Simulation summary

| crystal | symmetry | case | theory | V/N [A^3/atom] |
|---|---|---|---|---|
| NiPdB | #31 | - | WC | 11 |
| Cd2Zn6S6TeSe | Pm | +2% biaxial strain in the (100) plane | Stillinger-Weber (force field) | 23 |